Computed values

Compound  Case  Functional  Shortest Sb-Sb internuclear distance in the cluster [Å]  Distance to the nearest surface Ir atom [Å]  Q_Bader of the cluster [e]  Cluster net spin magnetic moment from Hirshfeld analysis [μB]  Adhesion energy of the cluster to the support, without cluster relaxation energy (positive = attractive) [eV]
Sb cluster with 3 atoms on Ir(111)  minimum-energy surface-parallel geometry  r²SCAN+rVV10  3.48  2.58  1.62  0.0  12.33